DFT results

## AgPt9Ta2 in P4/mmm, neutral Pt monovacancy (site 1 of 4), 24-atom cell
SCAN+rVV10 results
density of states within about 0.4 eV of the Fermi level: 0.448 states/eV per atom

## InSnBa2 in Cm
vdW-DF results
density of states within about 0.4 eV of the Fermi level: 0.480 states/eV per atom

## Ni3RuTi4 in P4/mmm
SOGGA results
density of states within about 0.4 eV of the Fermi level: 1.208 states/eV per atom

## hexagonal SnPt
r²SCAN results
density of states within about 0.4 eV of the Fermi level: 0.351 states/eV per atom